[r²SCAN] PtLa2Si3 (P6/mmm, #191): resistivity at 300 K of a square wire 8 nm wide in r2SCAN = 101.5 μΩ cm